Simulation summary

Calculations on Bi4O4SeCl2 (I4/mmm) with DFT-HSE06 yield a theoretical least direct gap of 2.34 eV, a density of 8.23 g/cm³ and an energy above competing phases of 7 meV/atom.

Calculations on CsBeSb (I4/mmm) with DFT-HSE06 yield a theoretical least direct gap of 0.31 eV and a theoretical band gap with spin-orbit coupling of 0.32 eV.